Computed values

* tetragonal TiCu2Cs2Se4 [P42/mcm, No. 132]: r2SCAN+rVV10 crystal density 5.20 g/cc, formation energy with respect to competing phases -61 meV atom⁻¹, E_coh 3.99 eV/atom
* tetragonal BiNi2Y4Ca [I4/mcm, No. 140]: r2SCAN transport spin polarisation P_t (negative for minority spin) 0.00 %, minimum plasma frequency over all directions 1.87 eV, ħω_p (largest principal component) 2.01 eV, ρ_0λ 31.7 10⁻¹⁶ Ω m², resistivity times electron mean free path along the axis where the product is smallest 31.3 10⁻¹⁶ Ω m², ρ × λ (worst-case axis) 32.6 10⁻¹⁶ Ω m²